- adsorbate-free Ru(0001), C atom (in C2H5; bonded to 2 H and C, and to 2 Ru of the surface) of reacted GaEt3 (split into C2H5Ga (on Ru) and 2 × C2H5 (on Ru)), at a coverage of 0.99/nm²: r2SCAN on r2SCAN+rVV10 geometries (remark: other products may be lower) ground-state Bader charge of C -0.28 e, final-state partial charge on C from Bader analysis, including the charge of the core hole -1.08 e, change in adsorbate Bader electron population from the ground state to the core-hole state (overestimates electron transfer) 0.77
- α-cristobalite SiO2(101) with 4.9 single silanols per nm², C atom (in C4H10AlO4; bonded to 2 O and 2 C) of the adsorbed product of the step O-AlMe(OiPr)* + O3 → O-AlMe(OCMe2-OOOH)* (earlier: AlMe2(OiPr) monomer binds at O-H and loses Me as CH4), coverage 0.61 per nm²: r2SCAN on r2SCAN+rVV10 geometries (remark: the product may have lower forms) ground-state Bader charge of C 1.01 e, final-state partial charge on C from Bader analysis, including the charge of the core hole -0.08 e, change in adsorbate Bader electron population from the ground state to the core-hole state (overestimates electron transfer) 0.08
- hydroxylated monoclinic HfO2(-111), with 2.3 terminal OH and 2.3 bridging OH per nm², C atom (bonded to 3 H and C; one of 2 alike) of intact adsorbed iPrOH, coverage 0.76 per nm²: r2SCAN on r2SCAN+rVV10 geometries ground-state Bader charge of C 0.03 e, final-state partial charge on C from Bader analysis, including the charge of the core hole -1.11 e, change in adsorbate Bader electron population from the ground state to the core-hole state (overestimates electron transfer) 0.09
- hydroxyl-covered (0001) face of alpha-Al2O3 bearing 15.3 bridged OH groups per square nanometre, C atom (in C8H10O2Ru; bonded to 3 C and Ru; one of 2 alike) of the adsorbed product of the step Ru(dmbd)(CO)3 → Ru(dmbd)(CO)2* + CO (dmbd = 2,3-dimethylbutadiene), at a coverage of 0.73/nm²: r2SCAN on r2SCAN+rVV10 geometries (remark: the product may have lower forms) ground-state Bader charge of C -0.10 e, final-state partial charge on C from Bader analysis, including the charge of the core hole -1.18 e, change in adsorbate Bader electron population from the ground state to the core-hole state (overestimates electron transfer) 0.15